DFT results

Formula	Space group	Case	Method	Remark	Result
hydrogenated amorphous silicon-carbon alloy (a-SiC:H) with 42 at.% H (model composition Si40C44H60)	-	reaction Si-H + HF → Si-F + H2 of one molecule with one Si-H bond, single site chosen for low TS energy, bond length: 1.49 Å, attacked Si coordination: H 1.49 Å, C 1.85 Å, C 1.93 Å, C 1.97 Å, leaving H coordination: 1 Si	rev-vdW-DF2 on r2SCAN+rVV10 geometries	not checked against measurements; the glass is a bond-switching model	energy of the molecule beside the bond before it reacts (relative to the free gas and the empty glass) -0.27 eV
gaseous SnMeF2	-	name: difluoro(methyl)tin	ωB97M-V without VV10//ωB97X-D3(BJ)	not checked against measurements	mean static electronic polarizability 7.98 Å³
vertical heterostructure of bottom MoSe2 (AbA), middle WSe2 (CaC) and top WSe2 (AbA) monolayers	-	stacking written from the bottom layer up, anion sites capitalized, lattice mismatch fully accommodated by strain	LDA	not checked against measurements; the LDA lacks long-range dispersion	interlayer binding energy (per interface) 12.60 meV/Å²
4H-SiC(0001) slab with every top-layer silicon atom terminated by one hydrogen atom	-	reaction Si-H* + MoOCl4 → Si-(MoOCl4·H)*, surface cell area 0.98 nm², p = 10 Pa	transition-state theory on rev-vdW-DF2//r2SCAN+rVV10	this method missed its lab check on sticking probabilities; an electron probably moves on adsorption; on the hexagonally stacked one of this polytype's two terraces; the product can fall back, so it assumes a further step that takes 1 s	log10 of the net rate per site in s⁻¹, ignoring competing reactions (150 °C) -15.3; log10 of the net rate per site in s⁻¹, ignoring competing reactions (250 °C) -12.6; log10 of the net rate per site in s⁻¹, ignoring competing reactions (350 °C) -11.9; log10 of the net rate per site in s⁻¹, ignoring competing reactions (450 °C) -12.0
a free-standing (10-10) film of 8 cation layers cut from wurtzite (P63mc) ZnO	-	bare	one-shot HSE06 on r2SCAN+rVV10 orbitals and geometries	not checked against measurements; the k-mesh can miss a band edge	electron affinity (from the bulk band edge, mean of both faces) 4.74 eV
a free-standing (110) film of 8 cation layers cut from monoclinic (P21/c) Hf0.5Zr0.5O2	-	Hf and Zr in alternate planes, with 4 H2O taken up on each face per 38 Å² cell	r2SCAN+rVV10	not checked against measurements; some molecules are loosely bound and turn easily; sensitive to the arrangement of H	mean bond length in cation layer 7 (counted from the face with the higher vacuum level) 2.134 Å; mean bond length in cation layer 8 (counted from the face with the higher vacuum level) 2.130 Å
C54-TiSi2(111), Si-terminated: cyclo[CH2CH2CH2CH2CH2]* → cyclo[CH2CH2CH2CH2CH]* + H*	-	-	harmonic transition-state theory on optB88-vdW//rev-vdW-DF2	the same calculation in rev-vdW-DF2 missed its lab check on barriers	log10 of the forward rate constant in s⁻¹ (200 °C) -3.3; log10 of the forward rate constant in s⁻¹ (300 °C) -0.7; log10 of the forward rate constant in s⁻¹ (400 °C) 1.1; log10 of the backward rate constant in s⁻¹ (300 °C, per site at unit coverages) 1.2; log10 of the reaction probability per collision from the gas (300 °C) -12.3
a-HfO2/a-InGaZnO4 interface with a nearby oxygen vacancy	-	2.4 Å into the amorphous InGaZnO4 from interface 1, total charge +1, reaction: H in the O vacancy → the vacancy + H on a nearby anion	HISS	one path at one site in one model; not checked against measurements	forward barrier 1.47 eV
reaction Rh(acac)(CO)2* → Rh(CO)2* + acac* on Rh(111) precovered with 5.1 H per nm²	-	1.57 nm² cell, acac: acetylacetonate	harmonic transition-state theory on optB88-vdW//rev-vdW-DF2	the same calculation in rev-vdW-DF2 missed its lab check on clean surfaces' barriers; DFT didn't follow the whole path; may be too fast, as any rise to the separated fragments isn't counted	log10 of the forward rate constant in s⁻¹ (200 °C) 2.3; log10 of the forward rate constant in s⁻¹ (300 °C) 4.2; log10 of the forward rate constant in s⁻¹ (400 °C) 5.6; log10 of the reaction probability per collision from the gas (300 °C, if the layer doesn't block it) 0.0
bare (111) face of copper	-	reaction HfCl4 → HfCl3* + Cl* at a full inhibitor layer of acetic acid (bound by AcOH → C2H3O2* + ½ H2; 6.7 per nm²), surface cell area 1.48 nm², p = 10 Pa	transition-state theory on r2SCAN+rVV10	not checked against measurements; from a constrained structure, not a true saddle; the inhibitors move aside, over an unknown barrier; the top may be a constrained point on the way into the layer; with estimated vibrations	Arrhenius activation energy of the reaction from the adsorbed state (250 °C) 0.48 eV; log10 of the prefactor of the reaction from the adsorbed state in s⁻¹ (250 °C) 13.5; log10 of the rate constant of the reaction from the adsorbed state in s⁻¹ (250 °C) 8.8; log10 of the reverse rate constant in s⁻¹ (250 °C) -2.2; log10 of the reaction probability per collision (250 °C) 0.0
amorphous In-Ga-Zn oxide (In:Ga:Zn = 2:1:1)	-	Zn atom (bonded to 4 O at 1.94 to 2.05 Å), defect-free, quenched sample 4	r2SCAN	such values missed their lab check; a learned potential made the glass	quadrupole coupling C_Q of ⁶⁷Zn 24.5 MHz; field-gradient asymmetry η 0.65
solid Rh(C15H21Si) (C15H21Si has SMILES CC1=C(C)C(C[Si](C)(C)c2ccc[cH-]2)=C1C)	-	molecular crystal, sp. gr. P-1, Z(primitive) = 4, assumed isotypic with the Co analogue	r2SCAN-D4//rev-vdW-DF2	the same calculation in rev-vdW-DF2 missed its lab check on differences between like compounds	static sublimation energy (no vibrations) 98.5 kJ/mol; sublimation enthalpy at 298 K (estimated as the static energy minus 2RT) 93.6 kJ/mol; D4 dispersion part of the static sublimation energy 65.5 kJ/mol
Ge(001)-(2×1):H surface, apart from the reacting sites	-	reaction Si3H8(g) → Si2H5* + SiH3* (dissociative adsorption) at the two atoms of one dimer (bare Ge and bare Ge), 2.56 nm² surface cell	rev-vdW-DF2//r2SCAN+rVV10	not checked against measurements; one fragment hasn't reached its own site; other bonds change too	reaction energy (from the separated reactants to the product) -0.33 eV
cubic ScAl	Pm-3m	fluorine trapped by the scandium vacancy	RPBE on rescaled r2SCAN geometries	not checked against measurements	log10 of the vacancies per host atom needed to trap half of the F (100 °C) -4.8; log10 of the vacancies per host atom needed to trap half of the F (400 °C) -3.0; log10 of the vacancies per host atom needed to trap half of the F (800 °C) -2.1
a-SiO2 with 4.1 F/nm²	-	reaction Ru(tmm)(CO)3 → Ru(tmm)(CO)2* + CO (Ru(tmm)(CO)3 = tricarbonyl(trimethylenemethane)ruthenium), surface cell area 1.45 nm², p = 10 Pa	transition-state theory on HSE06-D3(BJ)//r2SCAN+rVV10	r2SCAN+rVV10 missed its lab check on sticking probabilities; a lower path may exist; one patch of a glass that a learned potential made; the slab has a lower form	Arrhenius activation energy of the reaction from the adsorbed state (250 °C) 2.14 eV; log10 of the rate constant of the reaction from the adsorbed state in s⁻¹ (250 °C) -6.8; log10 of the reverse rate constant in s⁻¹ (250 °C) 8.8; log10 of the reaction probability per collision (250 °C) -17.7
reaction Al(CH3CH(CH2)CH3)(Cp)* → Al(CH3CH(CH2)CH3)* + (Cp)* on Al-terminated Al3Ta(110)	-	-	harmonic transition-state theory on r2SCAN+rVV10//rev-vdW-DF2	the same calculation in rev-vdW-DF2 missed its lab check on barriers	log10 of the forward rate constant in s⁻¹ (200 °C) 6.3; log10 of the forward rate constant in s⁻¹ (300 °C) 7.4; log10 of the forward rate constant in s⁻¹ (400 °C) 8.2; log10 of the backward rate constant in s⁻¹ (300 °C, per site at unit coverages) 7.9
wurtzite AlN	P63mc	Si on N's site, in its lowest form at each charge	r2SCAN	not checked against measurements	relaxation volume (charge -1, Fermi level at the valence band top) 19.7 Å³; relaxation volume (charge -1, Fermi level at the conduction band bottom) 13.0 Å³; slope of the formation energy with tensile biaxial strain in the (001) plane (charge -1, Fermi level at the valence band top) -509 meV/%; slope of the formation energy with tensile strain under uniaxial stress along [100] (charge -1, Fermi level at the valence band top) -182 meV/%
bixbyite In2O3	-	Co substitutional on In (Co_In), charge 0, spin 2, on the In site with 6 O at a mean 2.18 Å, about S6 symmetry, nucleus: In with 6 O at 2.17 to 2.19 Å, 5.07 Å from the atom with the most spin, mean of 6 alike	r2SCAN on HSE06 geometries	-	quadrupole coupling eQVzz/h of ¹¹⁵In 144 MHz; net spin on the atom (in its Voronoi cell) 0.000 electrons
dissociation of adsorbed HCN into adsorbed CN and H on Ni(111)	-	-	RPBE//rev-vdW-DF2	-	activation barrier from the adsorbed reactant 1.09 eV; energy of the transition state relative to the gas-phase reactant 0.26 eV
amorphous In-Ga-Zn oxide (In:Ga:Zn = 1:4:1)	-	O atom (neighbours Ga at 1.85 Å (which has 5 O), Ga at 1.93 Å (6 O), In at 2.31 Å (5 O); 2.59 Å from the defect) at interstitial H (charge -1; as H on metal; nearest metals In at 1.9 Å, In at 2.0 Å, Zn at 2.8 Å, In at 2.9 Å and Ga at 3.2 Å)	HSE06 ΔSCF on r2SCAN geometries	not checked against measurements; a learned potential made the glass; usually not the lowest form at this charge; without the cell's charged background, about 0.2 eV higher per unit of positive charge	core-level O 1s binding-energy shift (relative to its element's mean in the defect-free film) -1.08 eV
amorphous indium gallium zinc oxide with an atomic ratio of In:Ga:Zn = 2:2:1	-	O atom (bonded to 2 In and 1 Ga; 3.53 Å from the defect) at interstitial H (charge -1; as a hydroxyl; nearest metals Zn at 2.5 Å, Ga at 2.5 Å, In at 2.7 Å, Ga at 2.8 Å and Ga at 2.8 Å)	HSE06 on r2SCAN geometries	such values missed their lab check; a learned potential made the glass; metals trap two of the electrons, and in HSE06 such forms are almost never as stable as charge +1	quadrupole coupling C_Q of ¹⁷O -3.55 MHz
gas-phase dissociative ionization e⁻ + SbCl2(OEt) → SbCl2 + OEt⁺ (rearranged) + 2 e⁻	-	-	PBE0-D3(BJ)//ωB97X-D3(BJ)	not checked against measurements	thermochemical threshold energy at 0 K 9.33 eV
gas-phase dissociative ionization e⁻ + Ru(allyl)I(CO)3 → Ru(allyl)I(CO)2⁺ + CO + 2 e⁻	-	-	r2SCAN-D4//ωB97X-D3(BJ)	not checked against measurements	thermochemical threshold energy at 0 K 9.31 eV
the gas-phase reaction Ni(PF3)4 → Ni(PF3)3 + PF3	-	-	a collision-limit estimate on ωB97M(2)//PBE0-D3(BJ) with Lindemann falloff	not checked against measurements	log10 of an upper bound on the rate constant in s⁻¹ (300 °C, in 100 Pa of N2) 3.6
aqueous conversion of [Cu(C3H4N2)(OH)(H2O)3]⁺ (square pyramidal, doublet, ligand bound by 1 ring N, protonated at ring N) to [Cu(C3H4N2)(OH)(H2O)2]⁺ (square planar, doublet, ligand bound by 1 ring N, protonated at ring N)	-	balanced by liquid water; ligand, in any protonation state: pyrazole	LC-ωPBE-D3(BJ)/SMD//B3LYP-D4 with no outer waters	not checked against measurements	standard Gibbs energy change at 25 °C 0.6 kJ/mol
cubic Ir	Fm-3m	freestanding (100) thin film (t = 1.16 nm), thickness: 6 atomic layers, adsorbate: N (ordered, top side only), coverage: 6.7 atoms/nm²	r2SCAN	the adsorbed layer is unstable against desorbing as molecules	density of states at the Fermi level (per atom of the conductor) 1.14 states/(eV atom)
tetragonal LaIr2B2C	I4/mmm	r2SCAN lattice parameters and atomic positions	HSE06 + Boltzmann transport with a constant mean free path	the same calculation in r2SCAN missed its lab check	apparent carrier density from the size of the mean Hall coefficient at 295 K 1.92 ×10²² cm⁻³; Hall mobility at 295 K per nm of mean free path 2.47 cm²/(V s)
orthorhombic ScNiB4	Pbam	r2SCAN-optimized geometry with lattice parameters c < a < b	LAK	-	mean Fermi velocity 3.88 ×10⁵ m/s
BN	F-43m	C on B's site next to a vacancy of B, in its lowest form at each charge	HSE06	not checked against measurements	relaxation volume (charge 0) -0.3 Å³; slope of the formation energy with tensile biaxial strain in the (001) plane (charge 0, minimum over orientations) -18 meV/%; slope of the formation energy with tensile biaxial strain in the (001) plane (charge 0, maximum over orientations) 25 meV/%; slope of the formation energy with tensile strain under uniaxial stress along [110] (charge 0, minimum over orientations) -50 meV/%; slope of the formation energy with tensile strain under uniaxial stress along [110] (charge 0, maximum over orientations) 42 meV/%
tetragonal NiRhP	P4/nmm	r2SCAN lattice parameters and atomic positions	r2SCAN + Boltzmann transport with a constant mean free path	not checked against measurements	transverse orbital magnetoresistance Δρ/ρ (averaged over three axes, with field times mean free path at 100 T nm) 1.1 %; transverse orbital magnetoresistance Δρ/ρ (averaged over three axes, with field times mean free path at 1000 T nm) 39 %; longitudinal orbital magnetoresistance Δρ/ρ (averaged over three axes, with field times mean free path at 100 T nm) 1.1 %; longitudinal orbital magnetoresistance Δρ/ρ (averaged over three axes, with field times mean free path at 1000 T nm) 23 %
isolated neutral Ru–Ag diatomic system	-	pair energy minus the sum of the isolated-atom energies, lowest state found	scalar-relativistic LDA	not checked against measurements	interaction energy (2.4 Å apart) -2.285 eV
the gas-phase dissociation SnMe2Br → SnMe2 + Br	-	-	B2GP-PLYP-D3(BJ)//ωB97X-D3(BJ)	not checked against measurements	bond dissociation energy at 0 K 2.44 eV